Relaxed structures from a DFT study of Sn(NMe2)4 adsorbed on a free monolayer of WSe2

They can include metastable forms and reference structures, such as a clean host or a free molecule. Learned potentials proposed many of the starting structures, and made any amorphous part.

A slab (C8H24N4Se32SnW16), relaxed in r2SCAN+rVV10 with the first atom held:
85
Lattice="13.1999 0 0 -6.5999 11.4314 0 0 0 27" pbc="T T F"
Se 1.65 0.953 5
Se 4.953 0.953 5.001
Se 8.252 0.953 5
Se 11.553 0.951 4.998
Se 0.002 3.81 4.997
Se 3.303 3.811 5.001
Se 6.601 3.81 4.996
Se 9.901 3.811 4.993
Se -1.649 6.671 4.998
Se 1.653 6.669 5
Se 4.952 6.669 5.003
Se 8.252 6.671 5
Se -3.298 9.528 5.003
Se 0.002 9.528 5.002
Se 3.3 9.526 5.002
Se 6.603 9.525 5.001
W 0.002 1.906 6.663
W 3.302 1.904 6.664
W 6.603 1.909 6.665
W 9.904 1.907 6.66
W -1.649 4.764 6.658
W 1.65 4.764 6.663
W 4.955 4.762 6.666
W 8.25 4.763 6.659
W -3.298 7.622 6.666
W 0.002 7.62 6.663
W 3.301 7.621 6.667
W 6.603 7.621 6.667
W -4.948 10.48 6.667
W -1.648 10.481 6.666
W 1.652 10.482 6.668
W 4.953 10.477 6.663
Se 1.652 0.955 8.331
Se 4.954 0.957 8.331
Se 8.257 0.962 8.33
Se 11.554 0.95 8.323
Se -0.002 3.811 8.328
Se 3.3 3.81 8.325
Se 6.608 3.809 8.331
Se 9.899 3.812 8.32
Se -1.649 6.666 8.328
Se 1.651 6.668 8.33
Se 4.953 6.667 8.331
Se 8.252 6.664 8.331
Se -3.297 9.527 8.332
Se 0.001 9.523 8.328
Se 3.302 9.528 8.332
Se 6.602 9.526 8.331
H 6.459 0.065 10.8
H 10.85 2.565 10.808
H 4.637 4.551 10.823
H 1.439 10.71 10.969
H 3.741 2.261 11.08
H 10.04 4.854 11.099
H 9.853 1.21 11.348
H 6.3 4.883 11.304
C 0.509 10.972 11.505
C 10.155 2.232 11.591
N 9.002 3.113 11.632
C 5.395 4.34 11.588
N 5.651 2.911 11.65
H 0.016 10.026 11.772
C 4.439 2.156 11.921
C 9.392 4.486 11.906
H 4.664 1.095 12.043
H 8.519 5.139 11.954
H 10.728 2.207 12.534
H 5.026 4.761 12.538
Sn 7.361 2.368 12.597
N 7.333 0.342 12.686
H 3.908 2.497 12.826
H 9.951 4.604 12.848
H 2.601 10.895 13.246
C 1.601 11.125 13.648
H 1.157 10.175 13.975
H 8.326 0.32 14.534
N 7.395 3.191 14.455
H 9.49 3.16 14.578
H 5.309 3.16 14.651
C 8.615 3.193 15.231
C 6.205 3.147 15.275
H 8.689 4.108 15.836
H 6.155 2.253 15.919
H 8.685 2.34 15.928
H 6.16 4.025 15.934

A slab (C8H24N4Se32SnW16), relaxed in r2SCAN+rVV10 with the first atom held:
85
Lattice="13.1999 0 0 -6.5999 11.4314 0 0 0 27" pbc="T T F"
Se 1.65 0.953 5
Se 4.951 0.955 5.002
Se 8.249 0.958 5.002
Se 11.549 0.956 5.001
Se -0.002 3.814 4.999
Se 3.302 3.813 4.999
Se 6.6 3.815 5.003
Se 9.899 3.815 5.003
Se -1.652 6.671 5.001
Se 1.649 6.672 4.994
Se 4.952 6.673 5
Se 8.248 6.672 5.006
Se -3.301 9.529 5.004
Se -0.002 9.531 5.001
Se 3.299 9.533 4.994
Se 6.598 9.528 5.004
W 0.002 1.91 6.663
W 3.3 1.907 6.664
W 6.598 1.91 6.667
W 9.899 1.91 6.666
W -1.65 4.767 6.667
W 1.65 4.767 6.66
W 4.949 4.768 6.665
W 8.249 4.766 6.669
W -3.299 7.625 6.668
W 0 7.624 6.662
W 3.298 7.629 6.658
W 6.597 7.625 6.671
W -4.951 10.481 6.667
W -1.65 10.482 6.668
W 1.651 10.48 6.663
W 4.945 10.479 6.666
Se 1.649 0.956 8.331
Se 4.949 0.956 8.332
Se 8.249 0.954 8.33
Se 11.553 0.956 8.323
Se 0.003 3.816 8.33
Se 3.299 3.813 8.326
Se 6.597 3.816 8.334
Se 9.9 3.813 8.333
Se -1.647 6.672 8.331
Se 1.654 6.676 8.319
Se 4.937 6.676 8.331
Se 8.252 6.672 8.332
Se -3.301 9.529 8.333
Se 0.003 9.527 8.331
Se 3.297 9.524 8.332
Se 6.595 9.533 8.333
H 6.607 7.879 10.769
H 10.265 0.407 10.875
H 2.294 5.346 10.852
H 6.512 6.129 11.032
H 0.708 7.199 11.04
H 12.679 0.003 11.079
H 2.533 10.55 11.278
H 3.954 5.557 11.421
C 6.745 7.093 11.516
C 2.912 5.818 11.627
N 2.73 7.26 11.594
N 4.56 10.094 11.619
C 3.457 11.04 11.598
H 7.813 7.069 11.779
C 1.342 7.626 11.829
H 1.214 8.709 11.805
C 5.828 10.749 11.899
H 6.632 10.016 11.982
H 9.87 0.09 12.572
H 2.625 5.357 12.588
Sn 4.172 8.338 12.565
N 5.943 7.355 12.689
H 0.948 7.262 12.792
H 5.817 11.346 12.826
H 5.775 5.324 13.339
C 6.074 6.324 13.698
H 7.119 6.249 14.027
N 3.428 8.742 14.413
H 2.374 6.932 14.542
H 5.468 6.565 14.574
H 4.525 10.518 14.61
C 2.79 7.704 15.193
C 4.071 9.745 15.234
H 1.962 8.119 15.785
H 3.478 7.211 15.9
H 4.86 9.331 15.884
H 3.335 10.236 15.885
